Computed values

Task: estimate the r2SCAN+rVV10 result for a Hf atom (in C12H29HfN3; bonded to 3 N, and to 2 O of the surface) of the adsorbed product of the step O-Hf(NEt2)3* + H → O-Hf(NEt2)2(NEtCHMe)* + H2 (earlier: Hf(NEt2)4 binds at O-H and loses NEt2 as HNEt2) on low-cristobalite SiO₂ (101) facet terminated by single silanols at 4.9/nm² (coverage 0.61 per nm²) (remark: the product may have lower forms).
Answer: shortest bond length Hf-N 2.02 Å, longest bond length Hf-N 2.11 Å, shortest bond length Hf-O (to the surface) 1.99 Å, longest bond length Hf-O (to the surface) 2.43 Å and height above the adsorbate-free surface's top heavy atom 1.3 Å